GaN (gallium(III) nitride) [P63mc], selenium on the nitrogen sublattice at a threading screw dislocation with b = [0001], Burgers vector [0001], line along [0001], lowest core structure found, one defect per 10.4 Å of line
functional: r2SCAN
dNN(Se) at the dislocation core, q = +1: 1.86 angstrom
Löwdin Q(Se), core site, charge state +1: 0.45 e
distance of the lowest-energy site from the dislocation core centre, charge state +1: 0.3 angstrom
ΔV/V (Voronoi) of its most favorable site in the clean core (q = +1): -3.9 %